First-principles data

At the r2SCAN+rVV10 level, the antipolar Pbca phase of ZrO2 (clamped to the polar phase's (111) plane at -1% biaxial strain, in its own lowest orientation) shows an effective coordination number of Zr of 6.8, an average bond length of Zr of 2.144 Å, an effective coordination number of O of 3.4 and an average bond length of O of 2.142 Å.